Computed values

With r2SCAN, we obtain for calcium-doped HfO2 in the polar Pca2_1 phase, Ca on 6.25% of cation sites with compensating V_O on 3.12% of O sites ((111) film at 0% biaxial strain, one quasi-random Hf30Ca2O62 cell, lowest unconstrained path found for polarization reversal in 32 formula units) (remark: not checked against measurements) a ferroelectric switching barrier of 32.9 meV per formula unit. Calculations on the cyclic surface species cyclo[C(CH2)CHCHCHCH] on the mixed hafnium/nitrogen-terminated HfN(100) face with rev-vdW-DF2 yield a nearest-neighbour C_ads–Hf_surf distance of 2.34 angstrom and a longest C-C bond length in the adsorbate of 1.46 angstrom. With PBEsol + non-self-consistent spin-orbit coupling on rescaled r²SCAN geometries, we obtain for a freestanding 0.87 nm thick membrane with (0001) surface orientation, made of TaSi2 (#180) (4 atomic layers, 300 K, current along [11-20]) (remark: not checked against measurements) a ballistic electrical conductance per unit width with a rigid -0.2 eV shift of the Fermi level of 6.17 G₀/nm, a ballistic electrical conductance per unit width with a rigid -0.1 eV shift of the Fermi level of 6.12 G₀/nm, a ballistic electrical conductance per unit width with a rigid +0.1 eV shift of the Fermi level of 6.36 G₀/nm and a ballistic electrical conductance per unit width with a rigid +0.2 eV shift of the Fermi level of 6.39 G₀/nm. Calculations on (11-20) cleavage of Re (#194) (cut between atomic planes 1.38 Å apart) with r2SCAN (remark: in r2SCAN the structure is unstable, or nearly so, even before it's strained) yield a normal traction Tn at rigid opening δ = 0.15 Å of 25.0 GPa, a normal traction Tn at rigid opening δ = 0.3 Å of 37.6 GPa, a normal traction Tn at rigid opening δ = 0.45 Å of 43.5 GPa, a normal traction Tn at rigid opening δ = 0.6 Å of 45.0 GPa, a normal traction Tn at rigid opening δ = 0.8 Å of 41.4 GPa and a normal traction Tn at rigid opening δ = 1.05 Å of 35.2 GPa. With transition-state theory on RPBE with r²SCAN+rVV10's prefactor, we obtain for an isolated C adatom on Mo(211) (remark: the same calculation in r2SCAN+rVV10 missed its lab check on barriers) a surface-diffusion hop rate per path, second-lowest-barrier direction, 25 °C of 0.00048 s⁻¹, a surface-diffusion hop rate per path, second-lowest-barrier direction, 100 °C of 0.85 s⁻¹, a surface-diffusion hop rate per path, second-lowest-barrier direction, 250 °C of 4300 s⁻¹ and a surface-diffusion hop rate per path, second-lowest-barrier direction, 400 °C of 480000 s⁻¹. With DD-RSH-CAM, we obtain for arsenic substituting for selenium in antimonselite (Sb2Se3) (on the 4c site with 5 Sb neighbours at a mean 3.00 Å) (remark: a further charge may be stable; this method missed its lab check) a max. stable charge state q of 5 e and a minimum stable charge state of -1 e. With HSE06 ΔSCF, we obtain for an O atom (bonded to 1 S at 1.62 Å and 2 Al at 1.81 to 1.95 Å; bonded to the added S; 3.8 Å into the amorphous Al2O3 from the interface) at an O vacancy with added S (charge +4; 5.3 Å into the amorphous Al2O3 from the interface) in a stack of amorphous Al2O3 on an amorphous InGaZnO4 substrate (remark: atoms' shifts narrowly missed their lab check; one small model of the interface; includes a wider rearrangement of the stack; atoms move off their sites) an O 1s core-level shift (CLS) referenced to the same atom in the defect-free cell of 3.72 eV. Calculations on the atomic O adsorbate on the Al-terminated Al3Ta (110) facet (1.4 O atoms/nm², most stable site) with rev-vdW-DF2 yield a shortest d(O–Ta) of 2.32 angstrom. Calculations on rhodium substituting for zirconium in ordered Hf0.5Zr0.5O2 (#4) (an ordered alloy) with HSE06 (remark: less sure for a partly filled d or f shell; the host's gap may be too narrow) yield a charge-state transition level (2−/3−) referenced to the VBM of 4.16 eV and a charge-state transition level (2−/3−) under the CBM of 1.57 eV. With ωB97M-V/SMD//B3LYP-D4, we obtain for the aqueous cleavage of the Si-N bond of SiF3-N(SiH3)2 (a cluster model of silicon nitride) by OH⁻ (1 further explicit water, etchant at 1 mol/L, associative path) (remark: this method missed its lab check; with so few waters the separated reactants lie too high, so the etchant seems too reactive) a Gibbs free energy of association of the separated reactants into the reactant complex at 25 °C of 28.4 kJ/mol, a relative Gibbs energy of the intermediate adduct (25 °C, separated reactants taken as zero) of -110.1 kJ/mol, a free energy at 25 °C of the transition state TS2 for Si–N cleavage with 2-fold H transfer relative to the reactants at infinite separation of -13.9 kJ/mol and a Gibbs energy ΔG of the post-reactive complex relative to the reactants at infinite separation (25 °C) of -124.4 kJ/mol. With r²SCAN on HSE06 geometries, we obtain for iridium substituting for aluminum in α-Al2O3 (charge +1, spin 1/2, about C3 symmetry, nucleus: O with 4 Al at 1.81 to 1.98 Å, 3.82 Å from the atom with the most spin, mean of 3 alike) (remark: in a test radical the isotropic part was over 25% off the all-electron value) an isotropic part of the ¹⁷O hyperfine tensor of -1.79 MHz and an anisotropic part b of the ¹⁷O hyperfine interaction (A∥ = a_iso + 2b) of -0.74 MHz. With RPBE//r²SCAN+rVV10, we obtain for the etch step (*Ge)3Ge(OH) + H2O(g) + H2O(g) → (*Ge)2Ge(OH)2 + *GeH + H2O(g) (H2O breaking the Ge-Ge back bond, with a second H2O as the proton's relay) on Ge(111), with one H on each top Ge atom (1.25 nm² cell) (remark: not checked against measurements) a co-adsorption energy of the two reactant molecules (negative if bound) of -0.32 eV, an overall reaction energy (isolated reactants to isolated products) of 1.24 eV, a ΔE_rxn (separated reactants → separated products, best site found) of 1.17 eV, an energy of reaction from infinitely separated reactants to surface-bound products prior to desorption of 1.18 eV and a desorption energy of the gas-phase product of 0.06 eV. Calculations on a neutral Zn atom on In's site in clean InN(0001)-(2×2) with In adatoms (1.30 nm² cell) with r²SCAN+rVV10 (remark: the polar slab has an unscreened field; the reference's carrier lies at the surface, so it depends on that one's depth) yield a mean length of the Zn atom's bonds to the host (in an adatom's place) of 2.78 Å, a mean bond length of Zn to its host neighbors at a threefold site in the outermost layer of 1.98 angstrom, a mean distance from Zn in the third atomic layer to its bonded host neighbours of 2.08 angstrom and a ⟨d(Zn–host)⟩, layer 5 of 2.07 angstrom. With HSE06 on r²SCAN+rVV10 geometries, we obtain for a free-standing (100) film of 6 cation layers cut from polar orthorhombic (Pca21) HfO2 (polar axis c, with 1 HCl taken up on each face per 25 Å² cell) (remark: not checked against measurements; the bare film is only metastable) a reaction energy per HCl taken up by the bare film (negative if exothermic) of -1.358 eV. Calculations on a surface O atom (bonded to H and Si, and to Hf of the adsorbate; donating an H bond to N; 0.1 Å above the adsorbate-free surface's top heavy atom) beside intact adsorbed Hf(NEtMe)4 on Si(100)(2×1) with 0.5 ML OH and 0.5 ML H paired on each dimer, with OH confined to one side of the row (coverage 0.42 per nm²) with r²SCAN on r²SCAN+rVV10 geometries (remark: the surface is metastable, as it has a lower form; at best metastable, as a reacted form is lower) yield an initial-state Bader charge of O (no core hole) of -1.53 e and a final-state Bader charge of O, including the core-hole charge of -0.93 e. With rev-vdW-DF2, we obtain for the band of the Si-O stretch of O bonded to Mo and Si (mixed with the Mo-O stretch of O bonded to Mo and Si; one mode per cell) at the reacting site before the step O-MoCl3(OH)* + H2O → O-MoCl2(OH)2* + HCl (earlier: MoCl5 binds at O-H and loses Cl as HCl, then H2O replaces the grafted group's Cl with OH, releasing HCl) on alpha-cristobalite SiO2 (101) surface carrying 4.9 × 10¹⁴ single silanols/cm² (1.6 nm² cell) (remark: not checked against measurements) an out-of-plane IR intensity per cell of 370 km/mol. With r²SCAN+rVV10, we obtain for a 3-atom Fe cluster on Pt(111) (lowest flat-lying form) (remark: includes a change of the slab's own moment) a minimum Fe-Fe interatomic distance in the cluster of 2.58 angstrom, a closest contact with a surface Pt atom of 2.48 angstrom, a net Bader charge of the cluster of 1.76 e, a net Hirshfeld spin moment of the cluster of 10.8 μB and a binding energy of the cluster to the surface, relative to the free cluster in the same frozen geometry (positive if bound) of 10.16 eV. With PBE0-D4//rev-vdW-DF2, we obtain for solid Fe(C14H14O2) (C14H14O2 has SMILES c1cc2[c-](c1)COCc1ccc[c-]1COC2) (molecular crystal, space group P21/c, 8 formula units per primitive cell) (remark: the same calculation in rev-vdW-DF2 missed its lab check on differences between like compounds) an electronic energy change on sublimation (no vibrational terms) of 95.3 kJ/mol, a ΔH_sub(298 K) estimated as ΔE_static − 2RT of 90.3 kJ/mol and a D4 dispersion contribution to the static sublimation energy of 103.0 kJ/mol. Calculations on an N atom (bonded to 2 C and Hf, and to Al of the surface; one of 2 alike) of adsorbed HfCp(NMe2)3 (with a ligand detached from its metal) on clean AlN(10-10) slab (coverage 0.59 per nm²) with HSE06 ΔSCF on r²SCAN+rVV10 geometries (remark: not checked against measurements; partly dissociated, with a bond stretched by over 18%; at best metastable, as a reacted form is lower) yield a N 1s CLS referenced to N bonded to 2 C and Hf in free CpHf(NMe2)3, average of 3 like atoms of 0.92 eV. With LAK on r²SCAN geometries, we obtain for an In atom (bonded to 6 O; 2.55 Å from the defect) at interstitial H (charge +1; as a hydroxyl; nearest metals In at 2.4 Å, In at 2.6 Å, Zn at 2.8 Å, In at 2.8 Å and In at 2.8 Å) in In-Zn-O in the amorphous phase (In:Zn at. ratio 5:1) (remark: such values missed their lab check, which had only other elements; a learned potential made the glass; the sign means little, as η is near 1) a C_Q (e²qQ/h) of ¹¹⁵In of -300 MHz. With PW6B95-D3(BJ)//ωB97X-D3(BJ), we obtain for the post-reaction complex of the gas-phase silylation Sc(N(CH3)2)3 + Si2H6 → Sc(N(CH3)2)2(SiH3) + SiH3N(CH3)2 (singlet) (remark: not checked against measurements) a relative enthalpy ΔH at 298 K (isolated reactants taken as zero) of -79.7 kJ/mol. Calculations on an O atom (of a hydroxyl; neighbours Ga at 1.96 Å (which has 5 O), In at 2.13 Å (6 O); H at 0.989 Å; 0.99 Å from the defect) at interstitial H (charge +1; as a hydroxyl; nearest metals Ga at 2.5 Å, Ga at 2.6 Å, In at 2.7 Å, Ga at 3.2 Å and Ga at 3.4 Å) in In-Ga-O in the amorphous phase (In:Ga at. ratio 1:5) with r2SCAN (remark: such values missed their lab check; a learned potential made the glass; includes a lasting rearrangement of the glass) yield a NQCC C_Q for ¹⁷O of 6.95 MHz and a quadrupolar asymmetry parameter ηQ of 0.63. Calculations on an extra carbon atom in an interstitial position near the Al2O3/SiC(0001) boundary (4H polytype) (1.0 Å into the amorphous Al2O3 from interface 1, the Si face, (0001), of 4H-SiC against Al2O3, bonded to 1 O + 1 Si at charge +2, bonded to 1 Al + 1 H + 1 O + 1 Si at charge -2) with HSE06 (remark: one site in one model; the glass itself may hold the carrier; includes a wider rearrangement of the stack; the defect moves or rebonds away from this site; not converged with the cell's size; this method missed its lab check) yield an ε(-1/-2) − E_VBM, 4H-SiC of 2.77 eV, a (-1/-2) level below EC of 4H-SiC of 0.37 eV, a thermodynamic transition level ε(-1/-2) relative to the valence band maximum of amorphous Al2O3 of 4.48 eV and a conduction band minimum of amorphous Al2O3 minus the (-1/-2) charge transition level of 0.96 eV. Calculations on an In atom (bonded to 5 O at 2.06 to 2.21 Å) in amorphous In-Zn oxide (In:Zn = 2:1) (defect-free, quenched sample 7) with LAK on r²SCAN geometries (remark: such values missed their lab check, which had only other elements; a learned potential made the glass; the sign means little, as η is near 1) yield a C_Q (e²qQ/h) of ¹¹⁵In of -73 MHz. Calculations on the gas-phase reaction Ga(C5Me5) → Ga + C5Me5 with a collision-limit estimate on r²SCAN-D4//PBE0-D3(BJ) (remark: not checked against measurements) yield an upper-limit estimate of log10(k∞ / s⁻¹) at T = 200 °C of -17.7, an upper-limit estimate of log10(k∞ / s⁻¹) at T = 300 °C of -11.6 and an upper-limit estimate of log10(k∞ / s⁻¹) at T = 400 °C of -7.4. Calculations on an O atom (bonded to 3 Ga and 1 Zn; to 2 Ga and 1 Zn without the defect; 2.39 Å from the defect) at an O vacancy holding two H (charge 0; as two H on metals; the missing O was bonded to 2 Ga and 2 Zn; nearest metals Zn at 1.7 Å, Ga at 2.0 Å, Ga at 2.2 Å, Zn at 2.4 Å and Zn at 3.5 Å) in amorphous Ga-Zn oxide (Ga:Zn = 2:1) with r2SCAN (remark: such values missed their lab check; a learned potential made the glass) yield a NQCC C_Q for ¹⁷O of 3.27 MHz and a quadrupolar asymmetry parameter ηQ of 0.66. Calculations on SiHBr3(ads) → SiHBr2(ads) + Br(ads) on the W(110) surface with harmonic transition-state theory on rev-vdW-DF2 (remark: this method missed its lab check on barriers; it probably has a faster way to split) yield a log10 kf(200 °C) in s⁻¹ of 12.7, a log10 kf(300 °C) in s⁻¹ of 12.7, a log10 kf(400 °C) in s⁻¹ of 12.7, a log₁₀(k_−1/s⁻¹), reverse step, per site with θ = 1 for each reacting adsorbate, T = 300 °C of -13.1 and a base-10 logarithm of the reactive sticking coefficient at 300 °C of 0.0. With HSE06 ΔSCF on r²SCAN+rVV10 geometries, we obtain for a Cl atom (in Cl2HSi; bonded to Si, and to Si of the surface) of reacted SiHCl3 (split into Cl2HSi (on N and Si) and Cl (on Si)) on bare β-Si3N4(0001) (coverage 0.67 per nm²) (remark: its lab check passed, but had no case like this; the surface is metastable, as it has a lower form; other products may be lower) a binding energy Eb of the chlorine 2p3/2 level with respect to the vacuum level of the surface without adsorbates (calibrated to one measured line) of 206.49 eV. Calculations on the reaction Ir(CH2CHCHCH2)(Cp)* → Ir(CH2CHCHCH2)* + (Cp)* on Ir(211) precovered with 5.5 H per nm² (1.82 nm² cell) with harmonic transition-state theory on r²SCAN+rVV10//rev-vdW-DF2 (remark: the same calculation in rev-vdW-DF2 missed its lab check on clean surfaces' barriers; the barrier may be far too high, as the path may not begin at the reactant's lowest pose; DFT didn't follow the whole path; may be too fast, as any rise to the separated fragments isn't counted) yield a log10 kf(200 °C) in s⁻¹ of -3.2, a log10 kf(300 °C) in s⁻¹ of -0.6, a log10 kf(400 °C) in s⁻¹ of 1.3 and a log10 γ (reaction probability per gas-phase collision with the surface, no blocking by the layer, 300 °C) of 0.0. Calculations on the vacancy–aluminum complex (V_Mg–Al_Mg) in B1 MgO (charge 0, spin 1/2, about Cs symmetry, nucleus: Mg with 6 O at 2.04 to 2.14 Å, 2.14 Å from the atom with the most spin, mean of 2 alike) with HSE06 (remark: HSE06, which gave the structure, may spread the hole too far; its structure isn't quite that of the measured centre; the isotropic part lacks core polarization) yield a ²⁵Mg principal hyperfine coupling constant of smallest magnitude of 1.57 MHz, a principal value of A(²⁵Mg) with the second-largest magnitude of 2.23 MHz and a principal value of A(²⁵Mg) with the greatest magnitude of 2.28 MHz. With HISS, we obtain for a C dangling bond (backed by three Si, a C adatom over a second-layer C) with added NH2 near the interface of SiO2 on the polar faces of 4H-SiC (0.4 Å into the amorphous SiO2 from interface 1, the Si face, (0001), of 4H-SiC against SiO2) (remark: one site in one model; a lower structure may be missing; the passivant also bonds to other atoms; the defect moves or rebonds away from this site; its depth differs with its charge; the same calculation in HSE06 missed its lab check) an ε(+1/0) − E_VBM, 4H-SiC of 2.20 eV. With r2SCAN, we obtain for indium impurity atoms dissolved in Ru2Al3 (#139) (rich limits set by the pure elements or spontaneous vacancies, ignoring other compounds) (remark: this method missed its lab check; this route is in doubt) an equilibrium Ea for Ru-vacancy-assisted diffusion from the ground-state site, Ru-rich of 7.79 eV, a Q (V_Al mechanism, equilibrium, Ru-rich, from the most stable site) of 3.21 eV, a Q (V_Ru mechanism, equilibrium, Al-rich, from the most stable site) of 3.76 eV and an equilibrium Ea for Al-vacancy-assisted diffusion from the ground-state site, Al-rich of 5.57 eV.